First-principles data

r2SCAN+rVV10 on rescaled PBEsol geometries predicts that a (3-1-20) slab of Co (cobalt) in P63/mmc (miscut from (10-10), no reconstruction, short first interlayer spacing on the terrace, lowest-energy step-edge termination (PBEsol), minimum coordination number 7 at Co) (remark: not checked against measurements) has a workfunction of 4.6 eV. When Co (hcp, P63/mmc) is measured, the work function is 5 eV.